formula  symmetry  system  method  remark  result
Ni6In2C  #123  -  r2SCAN  -  density of electronic states g(E) within roughly 0.4 eV on either side of the Fermi level 0.620 states/eV per atom
ordered Rb0.5K0.5C  #62  cesium substitutional on rubidium, 1 of 8 replaced  HSE06  -  lattice parameter a 7.954 angstrom; unit-cell parameter b 5.774 angstrom; lattice parameter c 9.023 angstrom; doped-site bond distance d_avg, averaged over the 6 nearest neighbours 3.394 angstrom; relative change in volume per atom 0.972 %
Pd4Cu3As  #139  phosphorus substitutional on arsenic, 1 of 4 replaced  HSE06  -  density of electronic states g(E) within roughly 0.4 eV on either side of the Fermi level 0.295 states/eV per atom
calcium chloride  #136  sodium substitutional on calcium, 1 of 8 replaced  vdW-DF  -  computed electronic gap between occupied and empty levels 0.000 eV
In4HgTe3  #13  -  PET-OMAD-S (machine-learned potential)  -  minimum optical phonon frequency ω_min at the Γ point (imaginary modes negative) 28.87 cm^-1
NiTa2Se6  -  2D sheet  PBEsol  -  electron work function 5.16 eV
WAl5  P6322  Mo substituting for W, 1 in 6  SCAN+rVV10  doubtful: it includes the strain energy of another functional's geometry  ΔE_sub -0.58 eV
Sn6SiO8  #216  selenium substitutional on tin, 16.7% Se substitution  HSE06  doubtful: the cell's symmetry or starting geometry may have kept it from a lower structure  doped-site bond distance d_avg, averaged over the 2 nearest neighbours 1.790 angstrom; relative change in volume per atom -1.904 %